[HSE06] ordered In0.5Ga0.375Al0.125Sb (space group Pm, monoclinic), substitutional zinc on the gallium site (site 1 of 3), 1 in 6: calculated largest gap near EF = 0.468 eV, calculated E_LUMO − E_HOMO = 0.000 eV
[r²SCAN] Hf7C3 (space group R-3m, rhombohedral): length of lattice vector a = 3.253 Å, c-axis lattice parameter = 55.03 Å
[r²SCAN] Zr3V2C5 (space group C2/m, monoclinic), neutral carbon-site vacancy (next to 1 V and 5 Zr), 30-atom cell, from the pure elements: energy of formation = 0.51 eV
[r2SCAN+SOC] ordered LaPd2Ga1.5Al0.5 (space group P-4m2, tetragonal), neutral palladium-site vacancy (site 3 of 3), 30-atom cell, from the pure elements (remark: doubtful: it includes the strain energy of another functional's geometry): energy of formation = 2.24 eV
[TM] BaTiO3 (001) surface (space group C2/c, monoclinic), 8.9 Å film: ionization potential (IP) = 5.51 eV
[r2SCAN-L] Nb14WFe (space group P4/mmm, tetragonal), neutral iron-on-niobium antisite defect (site 1 of 5), 32-atom cell, from the pure elements (remark: doubtful: it includes the strain energy of another functional's geometry): energy of formation = 0.41 eV
[HSE12] TaZn2 (space group P63/mmc), Li substituting for Zn (6-fold site), 1 in 24: N(E) within ~0.4 eV of EF = 0.398 states/eV per atom
[HSE06] Ba4SbI5 (100) surface (space group C2/m, monoclinic), 10.1 Å film: calculated E_gap = 2.16 eV
[HSE06] Al6P5As (space group C222, orthorhombic), substitutional zinc on the aluminum site (next to 1 As and 3 P), 1 in 24: calculated largest gap near EF = 2.019 eV, calculated E_LUMO − E_HOMO = 0.000 eV
[PBEsol] Mg8N4H3F (space group R-3m, rhombohedral) (remark: doubtful: the cell and its end members may not have kept one structure): Mg2NF–Mg2NH mixing energy (Fd-3m endmembers as reference) = 4.009 meV per atom
[r²SCAN] Ag4Zn2Ga5 (001) surface (space group C2/m, monoclinic), 12.6 Å film: specific surface energy = 0.91 J m-2
[r²SCAN] PbFCl-type LaSF, substitutional phosphorus on the sulfur site, 1 in 8: total spin magnetic moment of the cell = 1 μB, highest spin moment of any atom = 0.625 μB
[r²SCAN] Sr2PtCu3As4 (space group P-4m2, tetragonal): N(E) within ~0.4 eV of EF = 0.384 states/eV per atom
[r2SCAN+D3(BJ)] ordered Hf0.75Zr0.25Se0.75Te1.25 (space group P3m1, trigonal), neutral hafnium self-interstitial, 48-atom cell: N(E) within ~0.4 eV of EF = 0.285 states/eV per atom
[PBEsol] AmSb (space group R-3m, rhombohedral): highest spin moment of any atom = 6.214 μB
[r²SCAN] Tl2VCl5F (space group I4mm): ρ = 4.800 g/cm^3, mean nearest-neighbour (NN) spacing = 2.436 Å, length of lattice vector a = 7.091 Å, c-axis lattice parameter = 9.025 Å, average distance from F to the nearest atom = 1.778 Å, average distance from Cl to the nearest atom = 2.328 Å